Compound, System, Method, Remark, "Monolayer thickness (from the uncoated surface's top atom to the molecules', not counting H) [Å]"
bare Cu(100) substrate, "ordered monolayer of the sulfonic acid C18H38O3S (R-SO3H → RSO3* + ½ H2, R = octadecyl), coverage 3.94 molecules nm⁻², 1 per surface cell", rev-vdW-DF2, this kind of calculation missed its lab check, 18.5